Computed values

## In6N2P3Sb (space group Pm), +0.5% biaxial strain in the (010) plane
DFT (r2SCAN) results
density of states within about 0.4 eV of the Fermi level: 0.088 states/eV per atom
energy relative to the unstrained cell: 0.363 meV/atom
mean in-plane stress, positive in tension: 0.635 GPa

## ordered HfPtZn₀.₇₅Cd₀.₂₅ (space group P1̄), ε_biax = -1.2% in the (010) plane
DFT (PBEsol) results
density of states within about 0.4 eV of the Fermi level: 0.409 states/eV per atom
energy relative to the unstrained cell: 4.562 meV/atom
mean in-plane stress, positive in tension: -3.516 GPa

## LaCu₃O₄ (space group Pm3̄n), under 4 GPa
r²SCAN+D3(BJ)-ATM results
density of states within about 0.4 eV of the Fermi level: 0.395 states/eV per atom

## VMo₂TaSe₈ (space group P3m1)
r²SCAN+rVV10 results
density of states within about 0.4 eV of the Fermi level: 0.199 states/eV per atom
spin polarisation near the Fermi level: -9.35 %
largest spin moment on one atom: 1.139 μB